NH₃ adsorbed on the mixed aluminum/cobalt-terminated (110) face of CoAl already covered with 3.3 iodine atoms per square nanometer, in-plane cell area 0.91 nm²; optB88-vdW//rev-vdW-DF2 (remark: the same calculation in rev-vdW-DF2 missed its lab check on clean surfaces); adsorption energy ΔE_ads (exothermic negative) -1.05 eV; ΔΔE_ads vs. clean surface (positive = weaker binding) -0.14 eV
single Ca atom on freestanding 1T-TiS₂ monolayer with one S vacancy in the top S layer, landing site when arriving from above; r2SCAN+rVV10 (remark: the spin state depends on the k-mesh); Hirshfeld-partitioned spin magnetization on Ca 0.06 Bohr magnetons; M_tot 3.73 Bohr magnetons